formula & system & theory & Fe Hirshfeld charge [e] & Hirshfeld partial charge on each chlorine atom [e] & lowest CO ligand charge (Hirshfeld) [e] & max. signed Hirshfeld charge on one CO ligand [e] & Hirshfeld N_α − N_β for the Fe atom & Hirshfeld N_α − N_β for each Cl atom \\
\hline
gaseous FeCl2(CO)3⁻ & doublet, anion of: tricarbonyldichloroiron & ωB97X-D3(BJ) & -0.05 & -0.41 & -0.13 & -0.01 & 1.04 & 0.04 \\